Calculated properties

Calculations on Bi substituting for Ta in amorphous Ta50N32O18 (site average) with RPBE on r2SCAN geometries (remark: not checked against measurements; a learned potential made the glass; some hops end in hardly any well; only 2 sites gave a value; sites were chosen for an easy hop of the host's atom) yield a barrier to hop into a neighbouring Ta vacancy of 0.85 eV.
Calculations on the band of the O-H stretch of OH bonded to Hf and Zr (one mode per cell) at the reacting site after the step Zr-O-H* + Hf(NMe2)4 → Zr-O-Hf(NMe2)3* + HNMe2 (earlier: ZrCl4 binds at O-H and loses Cl as HCl, then H2O replaces the grafted group's Cl with OH, releasing HCl (three times)) on SiO2(101) (α-cristobalite, 4.9 single silanols/nm²) (cell covering 1.6 square nanometres) with r2SCAN+rVV10 (remark: not checked against measurements; the product may have lower forms) yield an infrared intensity (per cell, field normal to the surface) of 1.1 km/mol.
With HISS, we obtain for O-site N with added H close to the a-HfO2/a-In3GaZn2O8 interface (distance from interface 1 into the amorphous In3GaZn2O8: 6.4 Å) (remark: one site in one model; a metastable level in HSE06; the glass itself may hold the carrier; the passivant doesn't stay bonded at the defect; includes a wider rearrangement of the stack; its depth differs with its charge; the same calculation in HSE06 missed its lab check) a transition level above valence band of amorphous In3GaZn2O8 (+5/+4) of 0.71 eV and a transition level above valence band of amorphous In3GaZn2O8 (+3/+2) of 2.53 eV.
Calculations on Co_B in BN in F-43m (spin-polarized, total moment 2 μB at charge state 0 and 3 μB at charge state -1) with DD-r2SCAN (remark: from an extrapolated curve; such barriers missed their lab check, and real ones can be far lower) yield a classical capture barrier from the configuration-coordinate curves (hole capture at charge -1) of 1.74 eV.
Calculations on near-interface H interstitial in GeO2/Ge(001) (2.5 Å deep in the Ge from interface 2, bonds to 1 O at charge +1 vs. 1 Ge at charge -1) with HSE (remark: one site in one model; shallow levels aren't counted; includes a wider rearrangement of the stack; its depth differs with its charge) yield a stable charge with the Fermi level at the VBM of Ge of 1 e and a stable charge with the Fermi level at the CBM of Ge of -1 e.
With PBEsol ΔSCF on r2SCAN+rVV10 geometries, we obtain for an F atom (in F5Mo; bonded to Mo; F-Mo 1.85 Å; one of 2 alike) of reacted MoF6 (split into F5Mo (on O and W) and F (on W)) on W(110), with half a layer of O in threefold hollows (2×1) (coverage 0.88 per nm²) (remark: its lab check passed, but had no case like this; other products may be lower) a core-level F 1s binding energy (from the Fermi level, calibrated to one measured line) of 683.84 eV.
With RPBE on r2SCAN geometries, we obtain for vacancy-mediated migration of Ru in NiAl in Pm-3m (Ru substituting for Al together with an Al vacancy as the initial state, whose lowest-energy solute-vacancy complex places Ru on an Ni site) (remark: not checked against measurements; a lower, disordered structure isn't counted) a solute-vacancy binding energy (positive if they attract) of 0.46 eV.
With HISS, we obtain for a single oxygen vacancy near the interface between (100)-oriented orthorhombic HfO2 and the amorphous SiO2 beneath it (interface 2, depth 4.6 Å into a-SiO2, 2 silicon neighbors) (remark: one site in one model; not converged with the cell's size; the same calculation in HSE06 missed its lab check) an effective correlation energy U (charge +1) of -2.75 eV.
Calculations on the exit-channel complex of the protolysis Hf(CH3O)4(g) + CH3SH(g) → Hf(CH3O)3(CH3S)(g) + CH3OH(g) (singlet state) with ωB97X-D3(BJ) yield a H-O distance (bond that the reaction forms) of 0.97 Å and a H-O Mayer bond order (bond that the reaction forms) of 0.93.
With HSE, we obtain for an interstitial H atom close to the interface between Al2O3 and 4H-SiC(0001) (2.4 Å into the amorphous Al2O3 from interface 2, the C face, (000-1), of 4H-SiC against Al2O3, bonded to 1 O at charge +1, bonded to 2 Al at charge -1, Fermi level at the VBM of 4H-SiC, against H2 molecules) (remark: one site in one model; the H stays a proton, with its electrons on the stack's own atoms; not checked against measurements) a formation energy (charge 0) of 2.43 eV.
Calculations on an In atom (bonded to 6 O at 2.15 to 2.35 Å) in amorphous In-Zn-O with In:Zn = 5:1 (no defects, quench #3) with HSE06 on r2SCAN geometries (remark: such values missed their lab check, which had only other elements; a learned potential made the glass) yield a quadrupole coupling C_Q of ¹¹⁵In of 110 MHz.
With PBEsol ΔSCF on r2SCAN+rVV10 geometries, we obtain for a C atom (bonded to H and 2 C; one of 4 alike) of intact adsorbed ZrCp(NMe2)3 on uncovered (111) face of CoSi2 with a terminal silicon–cobalt–silicon trilayer (surface coverage 0.91 nm⁻²) (remark: not checked against measurements; partly dissociated, with a bond stretched by over 18%; the hole is probably overscreened in this small cell; a charge-transfer final state, so the main line may lie higher) a core-level C 1s binding-energy shift (relative to C bonded to H, 2 C and Zr in gaseous ZrCp(NMe2)3, after adding the adsorbate-free surface's work function) of -0.73 eV.
With r2SCAN on HSE06 geometries, we obtain for the Si_Hf–Mg_Hf pair in monoclinic HfO2 in P21/c (charge -1, spin 1/2, about C1 symmetry, nucleus: O with 1 Si at 1.83 Å and 2 Hf at 2.10 to 2.11 Å, 2.47 Å from the atom with the most spin) (remark: this charge is never the stable one) a quadrupole coupling eQVzz/h of ¹⁷O of -2.74 MHz and a net spin on the atom (in its Voronoi cell) of 0.022 electrons.
With harmonic transition-state theory on RPBE//rev-vdW-DF2, we obtain for the reaction MoO2(acac)2* → MoO2(CH3C(O)CHC(CH2)O)(acac)* + H* on Mo(321) precovered with 5.4 Si per nm² (1.67 nm² cell, acac: acetylacetonate) (remark: may be too fast, as any rise to the separated fragments isn't counted) a log10 of the forward rate constant in s⁻¹ (200 °C) of 3.2, a log10 of the forward rate constant in s⁻¹ (300 °C) of 4.8, a log10 of the forward rate constant in s⁻¹ (400 °C) of 5.9 and a log10 of the reaction probability per collision from the gas (300 °C) of -5.1.
Calculations on the reaction Hf(dmae)* + 3 F* → Hf vacancy + HfF3(dmae)(g) (dmae = 2-dimethylaminoethoxide) at a top Hf atom (originally bonded to 6 F) on HfF4(100) (1.52 nm² cell) with RPBE//r2SCAN+rVV10 (remark: not checked against measurements) yield a desorption energy of the etch product of 0.94 eV.
With PBEsol on HSE06 geometries, we obtain for W on Si's site in diamond cubic Si in Fd-3m (charge -1, spin 1/2, about D2d symmetry, nucleus: Si with 4 Si at 2.35 to 2.36 Å, 4.52 Å from the atom with the most spin, mean of 8 alike) a net spin on the atom (in its Voronoi cell) of 0.002 electrons.
Calculations on an O atom (bonded to 2 In and 2 Ga at 1.87 to 2.33 Å) in amorphous In-Ga oxide (In:Ga = 1:2) (defect-free, quenched sample 4) with r²SCAN (remark: such values missed their lab check; a learned potential made the glass) yield a quadrupole coupling C_Q of ¹⁷O of -1.76 MHz and a field-gradient asymmetry η of 0.47.
With HSE, we obtain for the Zn_Ga–N_O pair in β-Ga2O3 (charge +3, spin 1/2, on the Ga site with 4 O at a mean 1.84 Å and the O site with 3 Ga at a mean 1.91 Å, about Cs symmetry, nucleus: O with 3 Ga at 1.78 to 1.99 Å, 4.22 Å from the atom with the most spin, mean of 2 alike) an isotropic ¹⁷O hyperfine coupling a of -2.35 MHz, an axial ¹⁷O hyperfine coupling b (A∥ = a + 2b) of -1.03 MHz, a quadrupole coupling eQVzz/h of ¹⁷O of 6.82 MHz, a field-gradient asymmetry η of 0.24, a net spin on the atom (in its Voronoi cell) of 0.005 electrons and a net p spin on the atom (in its PAW sphere) of 0.004 electrons.
Calculations on the reaction of Ta(CH3)3(NH2)Cl with NH3 to form Ta(CH3)3(NH2)2 and HCl in the gas phase with r2SCAN-D4//ωB97X-D3(BJ) (remark: the same calculation in ωB97M-V missed its lab check on transition metals' reaction enthalpies) yield a reaction enthalpy at 298 K of 90.6 kJ/mol.
With r2SCAN ΔSCF on r2SCAN+rVV10 geometries, we obtain for a surface O atom (bonded to 4 La; 0.8 Å below the adsorbate-free surface's top heavy atom) beside intact adsorbed acetic acid on pristine hexagonal La2O3(0001) (surface coverage 0.83 nm⁻²) (remark: its lab check passed, but had no case like this; the substrate's O line converged slowly; at best metastable, as a reacted form is lower; a little less sure, as it converged slowly) a core-level O 1s binding-energy shift (relative to the substrate's own line) of -0.09 eV and a final-state (screening) part of the O 1s shift (relative to the substrate's own line) of 0.16 eV.
With RPBE//r2SCAN+rVV10, we obtain for the reaction H2O(g) → O(surface) + H2(g) on dimerized Ge(100)-(2×1) surface with one H per dimer atom, after 18.8 O/nm² are adsorbed (simulation cell with a 1.28 nm² cross-section parallel to the surface) (remark: r2SCAN+rVV10 missed its lab check on metals; a rebuilt layer, which a real surface needn't reach) a mean reaction energy (from zero up to this coverage) of 0.08 eV.
Calculations on H3PO4-mediated Si–O bond scission in the SiO2 model cluster SiF3-OSiF3 in water (3 additional explicit water molecules, 1 M etchant, associative mechanism) with ωB97M-V/SMD//B3LYP-D4 (remark: this method missed its lab check) yield an electronic energy of the product complex relative to the separated reactants of -54.5 kJ/mol.
Calculations on an isolated Hf atom adsorbed at the B-type ledge of Ir(111) (triangular microfacet geometry) with transition-state theory on PBEsol with r2SCAN+rVV10's prefactor (remark: the same calculation in r2SCAN+rVV10 missed its lab check on barriers) yield a rate per path of hopping on the terrace (25 °C) of 190000 s⁻¹, a rate per path of hopping on the terrace (100 °C) of 4.9e+06 s⁻¹, a rate per path of hopping on the terrace (250 °C) of 2e+08 s⁻¹ and a rate per path of hopping on the terrace (400 °C) of 1.6e+09 s⁻¹.
Calculations on Sb on Zr's site in monoclinic ZrO2 in P21/c (net spin 1 μB at charge 0 and 0 μB at charge -1) with HSE (remark: one charge is never the lowest (negative U); such energies were too low in their lab check) yield a vertical emission energy if radiative (electron capture at charge 0) of 1.32 eV and a vertical photoionization energy (electron release from charge -1) of 3.61 eV.
Calculations on an adlayer of RuCp on Al/Ru-terminated RuAl(110) (1.77 nm² cell) with rev-vdW-DF2 yield a work function (2.3 per nm²) of 3.99 eV, a mean Bader charge per adsorbate (2.3 per nm²) of -0.40 e, a work function (2.8 per nm²) of 3.81 eV, a mean Bader charge per adsorbate (2.8 per nm²) of -0.33 e, a work function (3.4 per nm²) of 3.66 eV and a mean Bader charge per adsorbate (3.4 per nm²) of -0.28 e.
With a mean-field microkinetic model on RPBE//rev-vdW-DF2 (worse than guessing on published processes), we obtain for Rh-on-Rh(100) thermal ALD (Rh(hfac)(CO)2 → O3 → H2) (doses: 10 Pa for 2 s then 100 Pa for 10 s then 100 Pa for 10 s, with 5 s purges, hfac: hexafluoroacetylacetonate) (remark: this model missed its lab check; the model has no sink for the precursor's carbon, so any that stays limits growth; saturation is unsure, as dense layers rebuild the surface; self-limited growth) a net Rh growth per cycle (200 °C) of 2.1 atoms/nm² and a net Rh growth per cycle (300 °C) of 1.8 atoms/nm².
With r2SCAN+rVV10, we obtain for the reaction O-H* + InMe3 → O-InMe2* + CH4 (first ligand exchange) on 4H-SiC(0001) with 1 ML OH (one per top Si) (calculated in a cell of 0.98 square nanometers) (remark: on the hexagonally stacked one of this polytype's two terraces) a H-C distance at the transition state (a bond that the reaction forms) of 1.53 Å, a In-O distance at the transition state (a bond that the reaction forms) of 2.48 Å, a O-H distance at the transition state (a bond that the reaction breaks) of 1.13 Å, a In-C distance at the transition state (a bond that the reaction breaks) of 2.41 Å and a lower bound on the transition state's imaginary frequency of 786 cm-1.
With r²SCAN, we obtain for a Ga atom (bonded to 4 O; 3.54 Å from the defect) at an O vacancy holding one H (charge -1; as H on metal; the missing O was bonded to 2 Ga and 1 Zn; nearest metals Ga at 1.9 Å, Zn at 2.1 Å, Ga at 2.6 Å, Zn at 3.0 Å and Zn at 3.1 Å) in amorphous Ga-Zn-O with Ga:Zn = 1:1 (remark: such values missed their lab check; a learned potential made the glass; metals trap two of the electrons; the sign means little, as η is near 1) a quadrupole coupling C_Q of ⁷¹Ga of -12.4 MHz and a field-gradient asymmetry η of 0.98.
Calculations on SiH3 adsorbed on Si-terminated NbSi2(10-12) precovered with 16.3 F per nm² (1.53 nm² cell) with rev-vdW-DF2 (remark: the surface itself rearranges; the layer rearranges into a higher form than its reference, and a lower one may exist; the layer has a lower arrangement that the search missed; may include a further rebuilding of the surface) yield a shortest bond from adsorbate Si to surface Si of 2.42 Å and a longest Si-H bond length within the adsorbate of 1.49 Å.
With r²SCAN, we obtain for an O atom (bonded to 1 In and 2 Ga; 2.77 Å from the defect) at an O vacancy (charge +2; the missing O was bonded to 3 Ga; nearest metals Ga at 1.6 Å, Ga at 2.0 Å, Ga at 2.1 Å, In at 2.9 Å and Ga at 3.6 Å) in amorphous In-Ga-O with In:Ga = 1:5 (remark: not checked against measurements; a learned potential made the glass; without the cell's charged background, about 0.2 eV higher per unit of positive charge; with the core hole its sign may differ) an initial-state O 1s binding-energy shift (relative to its element's mean in the defect-free film) of 0.15 eV and an initial-state O 1s binding-energy shift (relative to the same atom without the defect) of -0.01 eV.
Calculations on an ordered monolayer of the carboxylic acid C12H22O2 (R-COOH → RCOO* + ½ H2, R = undec-10-enyl) on bare Cu(100) (3.94 molecules per nm², 1 per cell) with rev-vdW-DF2 (remark: this kind of calculation missed its lab check; such changes were mostly too negative) yield a change in work function on coating of -0.48 eV.
Calculations on the reaction Si-O + H2S → Si-SH + H-O of one molecule with one Si-O bond in porous organosilicate glass (SiCOH) with two methyl groups to three Si (modelled as Si27C18O45H54) (at one 1.61 Å bond picked for a low transition state, with the attacked Si bonded to 4 O, and the leaving O to 2 Si at an angle of 146° to the bond) with r2SCAN+rVV10 (remark: not checked against measurements; the glass is a bond-switching model) yield an energy of the molecule beside the bond before it reacts (relative to the free gas and the empty glass) of -0.38 eV.